Computed values

C₁₆H₁₂BrN₃S (space group P1̄, no. 2)
functional: r2SCAN+rVV10
mean C Bader volume: 10.3 Å3
mean H Bader volume: 6.7 Å3
mean N Bader volume: 14.7 Å3
mean S Bader volume: 20.9 Å3
mean Br Bader volume: 33.3 Å3

ZrCrAl (space group Imma)
functional: r²SCAN
mean Zr Bader volume: 17.2 Å3
mean Cr Bader volume: 17.9 Å3
mean Al Bader volume: 17.8 Å3

LuO₄W (space group I4₁/a, no. 88)
functional: r2SCAN+U
mean Lu Bader volume: 11.3 Å3
mean W Bader volume: 11.0 Å3
mean O Bader volume: 12.4 Å3

ordered Ba₀.₂Sr₀.₃Ca₀.₅ (space group C2/c, no. 15)
functional: r²SCAN
mean Ba Bader volume: 48.8 Å3
mean Sr Bader volume: 46.7 Å3
mean Ca Bader volume: 56.8 Å3

CaNpRb₂Te₄ (space group P2/m, no. 10)
functional: r2SCAN+rVV10
mean Rb Bader volume: 30.1 Å3
mean Ca Bader volume: 14.9 Å3
mean Np Bader volume: 22.8 Å3
mean Te Bader volume: 51.4 Å3

NbSeTe (space group P3m1, no. 156)
functional: r2SCAN+rVV10
mean Nb Bader volume: 14.5 Å3
mean Te Bader volume: 31.5 Å3
mean Se Bader volume: 27.4 Å3

Ca₂Ge₃Ir₄Mn (space group P4̄m2, no. 115)
functional: r²SCAN
mean Ca Bader volume: 13.0 Å3
mean Mn Bader volume: 12.2 Å3
mean Ir Bader volume: 23.7 Å3
mean Ge Bader volume: 15.3 Å3

Pd₁₃Tl₉ (space group P3̄m1, no. 164)
functional: r²SCAN
mean Pd Bader volume: 17.4 Å3
mean Tl Bader volume: 20.0 Å3

F₆NiTi (space group Fm3̄m, no. 225)
functional: r2SCAN+U
mean Ni Bader volume: 8.7 Å3
mean Ti Bader volume: 6.4 Å3
mean F Bader volume: 15.0 Å3

C6H16Br2GeP2 (space group C2/c)
functional: r2SCAN+rVV10
mean Ge Bader volume: 25.3 Å3
mean C Bader volume: 12.0 Å3
mean P Bader volume: 11.4 Å3
mean H Bader volume: 6.3 Å3
mean Br Bader volume: 38.8 Å3

ordered Ba₀.₅Sr₀.₅Pd (space group Pmc2₁, no. 26)
functional: r²SCAN
mean Ba Bader volume: 28.8 Å3
mean Sr Bader volume: 21.5 Å3
mean Pd Bader volume: 32.6 Å3

Cs₂O₄RbV (space group P2₁/m, no. 11)
functional: r²SCAN
mean Cs Bader volume: 36.5 Å3
mean Rb Bader volume: 25.5 Å3
mean V Bader volume: 7.6 Å3
mean O Bader volume: 18.9 Å3

HfRhIrCu (space group Pmmm)
functional: r²SCAN
mean Hf Bader volume: 11.6 Å3
mean Rh Bader volume: 16.5 Å3
mean Ir Bader volume: 19.1 Å3
mean Cu Bader volume: 11.7 Å3

MoTi₆Zn₅ (space group Cmmm, no. 65)
functional: r²SCAN
mean Ti Bader volume: 11.6 Å3
mean Mo Bader volume: 22.6 Å3
mean Zn Bader volume: 18.5 Å3

Ti3Bi2 (space group R-3m)
functional: r²SCAN
mean Ti Bader volume: 14.1 Å3
mean Bi Bader volume: 32.7 Å3

C₁₂H₁₆O₂ (space group P1̄, no. 2)
functional: r2SCAN+rVV10
mean C Bader volume: 7.9 Å3
mean H Bader volume: 6.5 Å3
mean O Bader volume: 17.5 Å3

cubic hafnium pyrovanadate (space group Pa3̄, no. 205)
functional: r²SCAN
mean Hf Bader volume: 10.1 Å3
mean V Bader volume: 7.8 Å3
mean O Bader volume: 18.7 Å3

AlFeHfRu (space group F4̄3m, no. 216)
functional: r²SCAN
mean Hf Bader volume: 12.6 Å3
mean Fe Bader volume: 15.5 Å3
mean Ru Bader volume: 22.9 Å3
mean Al Bader volume: 7.9 Å3

Y2Fe2Si2B (space group C2/m)
functional: r²SCAN
mean Y Bader volume: 14.9 Å3
mean Fe Bader volume: 14.7 Å3
mean Si Bader volume: 19.7 Å3
mean B Bader volume: 13.5 Å3

BaMg3In3 (space group Pmmn)
functional: r²SCAN
mean Ba Bader volume: 30.1 Å3
mean Mg Bader volume: 9.3 Å3
mean In Bader volume: 44.5 Å3

BrCl₂LiPb (space group Cmcm, no. 63)
functional: r2SCAN+rVV10
mean Li Bader volume: 3.9 Å3
mean Pb Bader volume: 23.9 Å3
mean Br Bader volume: 37.3 Å3
mean Cl Bader volume: 30.8 Å3

La2Pd4Al3Si (space group P-4m2)
functional: r²SCAN
mean La Bader volume: 21.8 Å3
mean Pd Bader volume: 26.0 Å3
mean Al Bader volume: 9.7 Å3
mean Si Bader volume: 17.1 Å3

Y2SiAs (space group Cmcm)
functional: r²SCAN
mean Y Bader volume: 16.2 Å3
mean Si Bader volume: 27.9 Å3
mean As Bader volume: 33.4 Å3

AtFrO₆Pt (space group P312, no. 149)
functional: r²SCAN
mean Fr Bader volume: 41.9 Å3
mean Pt Bader volume: 12.2 Å3
mean At Bader volume: 12.8 Å3
mean O Bader volume: 15.8 Å3